{"compound": "CH2CH2OH(ads) on CH3-precovered Ru(0001) with a CH3 areal density of 5.9 × 10^14 cm⁻²", "system": "1.02 nm² surface supercell", "method": "optB88-vdW//rev-vdW-DF2", "remark": "the same calculation in rev-vdW-DF2 missed its lab check on clean surfaces", "formation energy taking CH4(g), H2O(g) and H2(g) as reference states [eV]": 1.36, "ΔE_ads relative to the clean surface (positive = weaker adsorption) [eV]": 0.14}
{"compound": "amorphous In-Ga-O with In:Ga = 1:2", "system": "Ga atom (bonded to 5 O at 1.85 to 2.06 Å) (the higher in coupling of 2 such), no defects, quench #5", "method": "HSE06 on r²SCAN geometries", "remark": "such values missed their lab check; a learned potential made the glass", "⁷¹Ga quadrupolar coupling constant C_Q [MHz]": 11.7}
{"compound": "O vacancy close to an interface in the HfO2:Al/SiO2/Si(001) stack", "system": "0.8 Å into the amorphous SiO2 from interface 2, the first interface of SiO2 with HfO2, total charge +1, reaction: among the atoms of Si-H-Si, a step that breaks Si-H, O-Si and Hf-O and forms Si-Si, O-Hf, O-Hf, O-H, O-Hf and O-Al", "method": "r²SCAN + transition-state theory with a kT/h prefactor", "remark": "one path at one site in one model; a more direct path may be much lower; the start differs between HSE06 and r2SCAN; not checked against measurements", "log10 of the ZPE-corrected forward rate constant in s⁻¹ at 125 °C": -10.1, "log10 of the ZPE-corrected forward rate constant in s⁻¹ at 400 °C": -0.5}
{"compound": "V_O + 2H defect close to the interface of HfO2/SiO2 on Si0.75Ge0.25(001) strained to match Si", "system": "interface 1: top Si0.75Ge0.25(001) face/a-SiO2, site 1.3 Å into the SiO2", "method": "DFT-r2SCAN", "remark": "one site in one model; the passivant doesn't stay bonded at the defect; its depth differs with its charge; not checked against measurements", "binding energy against dissociation into 2 free H atoms (positive = bound), with charge +1 conserved [eV]": 3.98}
{"compound": "GaN", "system": "Si incorporated on the Ga sublattice next to a Ga vacancy defect, charge 0, C1 symmetry, local vibrational mode: the 3rd highest of 7, mainly a stretch of N-Si", "method": "PBEsol at r²SCAN's lattice", "remark": "the ground state's spin is unsure; may lie within the host's longitudinal optical band", "harmonic wavenumber [1/cm]": 730}
{"compound": "O vacancy with extra NH, near the a-Al2O3/a-SiO2 interface", "system": "z = 1.2 Å into amorphous Al2O3, with z = 0 at interface 1", "method": "TASK", "remark": "one site in one model; the glass itself may hold the carrier; the passivant doesn't stay bonded at the defect; the same calculation in HSE06 missed its lab check", "+2/0 CTL referenced to the VBM of amorphous Al2O3 [eV]": 0.38}
{"compound": "isolated TiO2(100) slab of 8 cation layers cleaved from bulk anatase (I41/amd)", "system": "double-sided adsorption, 4 NH3 per side per (2×1) cell of 72 Å²", "method": "one-shot HSE06 on r²SCAN+rVV10 orbitals and geometries", "remark": "not checked against measurements; sensitive to the arrangement of H; one-shot gaps come out too wide in this compound; the k-mesh can miss a band edge", "electron affinity averaged over both surfaces [eV]": 1.35, "computed energy band gap (counting any surface states) [eV]": 4.22}
{"compound": "HCl-dosed hydroxylated m-ZrO2(001), 7.5 bridging OH/nm² before dosing and 1.9 HCl/nm² adsorbed", "system": "surface unit cell of 1.07 nm²", "method": "r²SCAN+rVV10", "remark": "from a provisional projection", "mean ICOHP per H-O bond, added H with 1 O neighbors [eV]": -9.16, "mean H-O bond order (ICOBI) for added H bonded to 1 O": 0.76}
{"compound": "TiI4 + HBr → TiBrI3 + HI protolysis transition state in the gas phase", "system": "singlet reaction channel", "method": "ωB97X-D3(BJ)", "Ti···I separation in the bond undergoing cleavage [angstrom]": 2.80, "order of the breaking titanium-iodine bond from Mayer analysis": 0.70, "H···Br separation in the bond undergoing cleavage [angstrom]": 1.74, "order of the breaking hydrogen-bromine bond from Mayer analysis": 0.39, "length of the forming Ti–Br bond [angstrom]": 2.57, "Mayer bond order between the bond-forming Ti and Br atoms": 0.72}
{"compound": "an O vacancy holding one H in amorphous In-Ga-Sn oxide (In:Ga:Sn = 1:1:1)", "method": "DD-PBE0", "remark": "a learned potential made the glass; not checked against measurements", "standard deviation over sites of the reaction energy per H for filling the vacancy from H2 gas, charge state 0 empty and +1 filled, Fermi level at the CBM [eV]": 0.53, "standard deviation over sites of the reaction energy per H for filling the vacancy from H2 gas, charge state +2 empty and +1 filled, Fermi level at the CBM [eV]": 0.33}
{"compound": "C", "space_group": "Fd-3m", "system": "Be substitutional next to a Mg substitutional, charge 0, spin 1, about C3v symmetry, nucleus: C with 4 C at 1.53 to 1.54 Å, 2.39 Å from the atom with the most spin, mean of 6 alike", "method": "DFT-HSE06", "smallest-magnitude principal value of the ¹³C hyperfine tensor [MHz]": 9.41, "intermediate-magnitude principal value of the ¹³C hyperfine tensor [MHz]": 9.53, "¹³C hyperfine principal value Azz (largest in magnitude) [MHz]": 16.5, "core-polarization contribution to the ¹³C isotropic hyperfine coupling constant [MHz]": -2.22}
{"compound": "Ta3N5 in the amorphous state", "system": "one triplet O2 molecule", "method": "r²SCAN on r²SCAN+rVV10 geometries", "remark": "not checked against measurements; a learned potential made the glass; the search can miss sites where the gas takes an electron or reacts; for the intact gas, which may also react with the glass; in some cells the gas is partly an ion, which semilocal DFT favours, or some of the gas's spin passes to the glass", "dissolution energy at the most favourable site (referenced to the free gas, negative for binding, 5-cell median) [eV]": 0.97}
{"compound": "amorphous Ga-Zn-O with Ga:Zn = 1:5", "system": "Zn atom (bonded to 4 O; 3.22 Å from the defect) at an O vacancy holding one H (charge -1; as H on metal; the missing O was bonded to 4 Zn; nearest metals Zn at 1.6 Å, Zn at 1.8 Å, Zn at 1.8 Å, Zn at 2.5 Å and Zn at 3.4 Å)", "method": "HSE06 on r²SCAN geometries", "remark": "such values missed their lab check; a learned potential made the glass; metals trap two of the electrons, and in HSE06 such forms are almost never as stable as charge +1", "⁶⁷Zn NQCC (C_Q) [MHz]": -19.7}
{"compound": "4H-SiC", "space_group": "P63mc", "system": "C on the Si site next to C on the Si site, global-minimum configuration found for each charge state", "method": "DFT-HSE06", "remark": "not checked against measurements", "lowest principal value of the elastic dipole tensor for q = +1, EF = E_VBM (positive = expansive) [eV]": -31.3, "middle eigenvalue of the elastic dipole tensor, charge state +1, EF at the valence band maximum (positive for lattice expansion) [eV]": -26.1, "maximum eigenvalue of the elastic dipole tensor Pij for q = +1 and EF = E_VBM (positive = expansive) [eV]": -10.8}
{"compound": "gaseous InCl3(NMe3)", "system": "name: trichloro(trimethylamine)indium", "method": "binary-encounter-Bethe (BEB) theory on Hartree-Fock orbitals with an ωB97M-V threshold", "remark": "this method missed its lab check", "σ_max (total electron-impact ionization) [Å²]": 22.1}
{"compound": "amorphous Ga-Zn-O with Ga:Zn = 2:1", "system": "O atom (neighbours Ga at 1.88 Å (which has 4 O), Zn at 2.01 Å (4 O), Zn at 2.03 Å (4 O), Zn at 2.03 Å (4 O)), defect-free, melt-quenched sample 4, broadened by 1 eV, energy scale aligned to the experimental peak of ZnO", "method": "LAK with a full core hole on r²SCAN geometries", "remark": "such values missed their lab check; a learned potential made the glass", "onset energy of the oxygen K-edge NEXAFS spectrum at the 0.25 Mb level [eV]": 532.88, "E_centroid (O K-edge XAS, 528–548 eV) [eV]": 538.29, "location of the 1st of 3 maxima in the O K-edge absorption cross-section [eV]": 534.7, "hν at the 2nd of 3 O K-edge absorption maxima [eV]": 538.4, "hν at O K-edge XAS peak 3 of 3 [eV]": 544.2}